PtSe3TaTe (Cm), point defect Nb(Ta), 25% Nb by HISS → mean density of states in a window of roughly ±0.4 eV centred on EF 0.388 states/eV per atom
ordered Sn0.2Ge0.8 (I41/a), point defect Ga(Sn), 1 in 6 by r2SCAN meta-GGA → mean density of states in a window of roughly ±0.4 eV centred on EF 0.140 states/eV per atom